Simulation summary

LAK on r²SCAN geometries run on amorphous InGaZnO4 quenched at 270 K/ps, O atom (bonded to 1 In, 1 Ga and 2 Zn at 1.87 to 2.30 Å), pristine, quenched model 5 (remark: such values missed their lab check; a learned potential made the glass) finished: quadrupole coupling C_Q of ¹⁷O = -2.16 MHz